With DFT-PBEsol, we obtain for orthorhombic WTaSi4 in Cmmm, no. 65 (uniaxial [001] strain of -0.75%) a lattice parameter along the a axis of 4.569 Å, a cell parameter along the b axis of 7.979 Å, a lattice parameter c of 4.534 Å, a density of 9.587 g/cm3, a mean nearest-neighbor separation of 2.627 Å and a shortest Si–X distance (X in the first shell) of 2.626 Å. With DFT (LDA), we obtain for C14 Os2Hf a near-Fermi-level density of states (DOS, window half-width ≈ 0.4 eV) of 0.876 states/eV per atom.